* Ca2SbCl (space group P3m1), (11-20) surface, 4.6 Å film: HSE06@PBE computed E_gap 2.03 eV
* GaAlN2 (space group Cm), (010) surface, 4.8 Å film: HSE06@PBE computed minimum direct band gap 2.739 eV
* HfSTe (space group P3m1), sheet, 2 layers: DFT-PBE (remark: doubtful) vacuum work function 4.93 eV
* hexagonal diamond tin, (0001) surface, 11.6 Å film, hydrogen-capped: r2SCAN+D3(BJ) ionization potential (IP) 4.67 eV
* TaWN2 (space group Cm), (010) surface, 7.6 Å film: DFT-r2SCAN (remark: doubtful: it includes the strain energy of another functional's geometry) surface energy γ 1.36 J/m²
* B2 ScRu (space group Pm-3m), (110) surface, 13.4 Å film: DFT-PBEsol vacuum work function 4.22 eV
* rock-salt hafnium nitride (space group Fm-3m), neutral hydrogen interstitial defect, 32-atom cell, N-rich: MACE-MPA-0 (machine-learned potential) formation energy E_f 0.89 eV
* Hf5C2N3 (space group C2/m), tungsten atom occupying a hafnium lattice site (site 3 of 3), 6.67% W: DFT-PBEsol N(E) within ~0.4 eV of EF 0.242 states/eV per atom
* In4P2AsSb (space group Cm), (010) surface, 4.4 Å film: DFT-PBE ionization potential (IP) 5.14 eV
* Pt8Ge3Si5 (space group Pm), bismuth atom occupying a germanium lattice site (next to 2 Ge and 6 Pt), 1 in 6: r2SCAN+SOC N(E) within ~0.4 eV of EF 0.287 states/eV per atom
* barium germanate (space group P63/mmc): DFT-PBE (remark: doubtful: it includes the strain energy of another functional's geometry) ΔHf -2.15 eV/atom
* Ge3Si3N8 (space group P31c), neutral missing silicon atom, 28-atom cell, from the pure elements: DFT-r2SCAN formation energy E_f 11.68 eV